the reaction Rh(acac)(CO)2* → Rh(CO)2* + acac* on Rh(111) precovered with 10.2 O per nm² (1.57 nm² cell, acac: acetylacetonate) was studied in r²SCAN+rVV10//rev-vdW-DF2 (remark: the same calculation in rev-vdW-DF2 missed its lab check on clean surfaces' barriers; a lower path may have been missed; any barrier to entering the layer is left out; the slab's lower magnetic state isn't used), where its apparent activation energy relative to the gas-phase reactant equals -1.14 eV.
the bond scission of adsorbed Si₃H₈ that gives SiH₃SiH₂* and SiH₃* on Si-terminated C54-type TiSi₂(111) was studied in RPBE//rev-vdW-DF2 (remark: an earlier saddle may be higher; it probably has a faster way to split), where its apparent activation energy relative to the gas-phase reactant equals 0.73 eV.
Within RPBE//rev-vdW-DF2, the reaction Ru(EtCp)2* → Ru(cyclo[C(CHCH3)CHCHCHCH])(EtCp)* + H* on Ru(0001) precovered with 0.6 (EtCp) per nm² (1.59 nm² of surface per periodic cell) (remark: any barrier to entering the layer is left out) is found to have an apparent activation energy relative to the gas-phase reactant of 1.62 eV.
Within RPBE//rev-vdW-DF2, the reaction Ir(MeCp)(chd)* → Ir(cyclo[C(CH2)CHCHCHCH])(chd)* + H* on Ir(111) (chd: 1,3-cyclohexadiene) is found to have an apparent activation energy relative to the gas-phase reactant of 1.11 eV.
SiI₄* → SiI₃* + I* on the Si-terminated tetragonal MoSi₂(112) surface was studied in rev-vdW-DF2 (remark: this method missed its lab check; the saddle is mainly another motion than the bond's breaking), where its apparent activation energy relative to the gas-phase reactant equals -1.41 eV.
the reaction Cu(hfac)2* → Cu(CF3C(O)CC(CF3)O)(hfac)* + H* on Al-terminated θ-CuAl2(001) precovered with 21.9 Cu per nm² (1.83 nm² cell, hfac: hexafluoroacetylacetonate) was studied in RPBE//rev-vdW-DF2 (remark: the surface itself rearranges; counts from the reactant's rearranged layer; the layer is metastable), where its apparent activation energy relative to the gas-phase reactant equals 1.42 eV.
Within RPBE//rev-vdW-DF2, the elementary step CH₃CH₂OH* → CH₂CH₂OH* + H* on Br-covered Mo(110) with 5.3 preadsorbed Br atoms per nm² (1.12 nm² of surface per periodic cell) (remark: any barrier to entering the layer is left out) is found to have an apparent activation energy relative to the gas-phase reactant of 1.49 eV.
Within RPBE//rev-vdW-DF2, the reaction Ni(tmeda)Cl2* → Ni(CH3N(CH2)CH2CH2N(CH3)CH3)Cl2* + H* on Al/Ni-terminated NiAl(110) precovered with 6.1 Cl per nm² (1.64 nm² cell, tmeda: tetramethylethylenediamine) (remark: the search may have missed a lower arrangement of the layer; the barrier may be too low, as DFT didn't follow the whole path; any barrier to entering the layer is left out; may be bound too weakly, as this method favours another spin) is found to have an apparent activation energy relative to the gas-phase reactant of 1.52 eV.
Within optB88-vdW//rev-vdW-DF2, SiI₃OC(CH₃)(CHC(CH₃)(O))(ads) → SiI₂OC(CH₃)(CHC(CH₃)(O))(ads) + I(ads) on NiSi₂(111) (Si-terminated) (remark: the same calculation in rev-vdW-DF2 missed its lab check) is found to have an apparent activation energy relative to the gas-phase reactant of -1.71 eV.
Within RPBE//rev-vdW-DF2, the reaction Al(CH3)2Cl* → Al(CH3)Cl* + CH3* on Al/Co-terminated CoAl(110) precovered with 1.9 (EtCp) per nm² (1.6 nm² of surface per periodic cell) is found to have an apparent activation energy relative to the gas-phase reactant of 0.38 eV.
Within optB88-vdW//rev-vdW-DF2, Cl atom transfer from adsorbed SiBrCl₃ to the Si-terminated Mo₃Si(110) surface, leaving SiBrCl₂* (remark: the same calculation in rev-vdW-DF2 missed its lab check; DFT didn't follow the whole path) is found to have an apparent activation energy relative to the gas-phase reactant of -0.38 eV.
SiH(CH₃)₃(ads) → SiH(CH₃)₂(ads) + CH₃(ads) on W(110) was studied in r²SCAN+rVV10//rev-vdW-DF2 (remark: the same calculation in rev-vdW-DF2 missed its lab check; the path may rise further; it probably has a faster way to split; only an estimate, as no saddle converged; a reactant or product has no intact minimum), where its apparent activation energy relative to the gas-phase reactant equals -1.07 eV.
Co(CO)₃(NO)(ads) → Co(CO)₃(ads) + NO(ads) on Co(0001) was studied in r²SCAN+rVV10//rev-vdW-DF2 (remark: the same calculation in rev-vdW-DF2 missed its lab check; it probably has a faster way to split), where its apparent activation energy relative to the gas-phase reactant equals -2.66 eV.